Simulation summary

crystal  case  method  remark  binding energy (positive if bound) relative to interstitial H 4.8 Å into the 4H-SiC (Fermi level at the VBM of 4H-SiC) [eV]  binding energy (positive if bound) relative to interstitial H 4.8 Å into the 4H-SiC (Fermi level at mid-gap of 4H-SiC) [eV]  binding energy (positive if bound) relative to interstitial H 4.8 Å into the 4H-SiC (Fermi level at the CBM of 4H-SiC) [eV]
Si dangling bond with three C neighbors and an added H atom near the 4H-SiC(0001)/Al2O3 interface  0.9 Å deep in 4H-SiC, interface 1, Si-face (0001) 4H-SiC/Al2O3  r²SCAN  one site in one model; a lower structure may be missing; the same calculation in HSE06 missed its lab check  1.48  3.91  2.25